First-principles data

Q: What does r2SCAN give for the (101̄0) face of ZrTi₂N₃ (P3̄m1, #164) (t_film = 10.6 Å)?
A: The E_vac − EF is 4.02 eV.